Simulation summary

Calculations on Mg5ZnS4Te2 (P3m1) with DFT-PBEsol yield a lowest q = 0 optical phonon frequency ν_opt (minus sign if imaginary) of 21.08 cm^-1.
Calculations on Y9In3O2 (P-3m1) with DFT-r2SCAN yield an E_f of -1.23 eV/atom.
With r²SCAN+D3(BJ), we obtain for C10H12P2 (P-1) an E_f of -0.04 eV/atom.
With r²SCAN+D3(BJ), we obtain for NbPt2S4Te2 (C2/m) an average distance from the Nb site to its 2 nearest neighbors of 2.454 Å.
Calculations on Pb2Hg2SSe3 (P3m1) with ωB97X yield a calculated band-gap energy of 4.91 eV.
With DFT-HSE06, we obtain for Ba2Ir2Al7Ga (P2/m) an E_f of -0.61 eV/atom.
Calculations on Ti5Co6Ni (Immm) (at a pressure of 1.5 GPa) with DFT (LDA) yield a density of states within about 0.4 eV of the Fermi energy of 0.816 states/eV per atom.
Calculations on ordered GeSe0.6Te0.4 (C2/m) (at a pressure of 1.5 GPa) with vdW-DF-C09 yield a volume of 23.8 Å^3/atom.
With rMS-RPBEl, we obtain for MnAuNiAl (Pmmm) (lattice fixed to that of MnRhNiAl) a total magnetic moment per atom of 1.00 Bohr magnetons per atom.
Calculations on Si3NbC2N2 (R3m) with DFT-PBEsol yield a density of states within about 0.2 eV of the Fermi energy of 0.246 states/eV per atom.
With PET-OMat-S (machine-learned potential), we obtain for SrCaNi2Al6 (Amm2) (remark: without LO-TO splitting) a highest optical phonon frequency at Γ of 317 cm^-1.
In the lab, unstrained Ni2Si (Pnma) shows a band gap of 0 eV (metallic, no gap). With DFT (LDA), we obtain for δ-Ni2Si (-2.25% biaxial strain parallel to (100)) a calculated band-gap energy of 0.00 eV.